DFT results

a (103)-oriented LiCu2P2 surface in I4/mmm was studied in r²SCAN+rVV10, where its work function equals 4.8 eV. a (11-22)-oriented ThBe2 surface in P6/mmm was studied in r2SCAN, where its work function equals 3.5 eV. Within r2SCAN, the (100) surface of YNiSb in F-43m (no spin) is found to have a work function of 3.3 eV. a (001)-oriented Ni2PtBe2 surface in P4/nmm (without spin polarization) was studied in PBE, where its work function equals 5.6 eV. a (110)-oriented DyNiGe2 surface in Cmcm (without spin polarization) was studied in r2SCAN, where its work function equals 3.5 eV. a (010)-oriented CaAuSi surface in Imm2 was studied in r2SCAN, where its work function equals 3.2 eV. a (110)-oriented AcRh surface in Pm-3m was studied in PBE, where its work function equals 2.7 eV. The (110) surface of MoSi2-type Ti2Pd in I4/mmm was studied in r²SCAN+rVV10, where its work function equals 4.2 eV. a (121)-oriented La3Mg4Ge4 surface in Immm was studied in r2SCAN, where its work function equals 3.5 eV. Within r²SCAN+rVV10, a (0001)-oriented Ba2ThN2 surface in P-3m1 is found to have a work function of 3.3 eV. Within r²SCAN+rVV10, a (001)-oriented CsIr2Si2 surface in I4/mmm is found to have a work function of 1.1 eV. Within PBE, the (100) surface of La2Rh in I4/mcm is found to have a work function of 2.5 eV. Within r²SCAN+rVV10, a (101)-oriented RhPdAs surface in Pnma is found to have a work function of 4.8 eV. Within r2SCAN, a (110)-oriented BaPtSi3 surface in I4mm is found to have a work function of 3.4 eV. Within r2SCAN, a (10-12)-oriented PrNiHgH2 surface in P63/mmc (alternative termination, non-spin-polarized) is found to have a work function of 3.5 eV. a (110)-oriented BaPdGe3 surface in I4mm was studied in r²SCAN+rVV10, where its work function equals 3.6 eV.